{"formula": "BaS3Ta", "sg": "#194", "xc": "r2SCAN meta-GGA", "remark": "has imaginary modes", "most imaginary phonon frequency [cm-1]": -30, "highest phonon frequency [cm-1]": 393}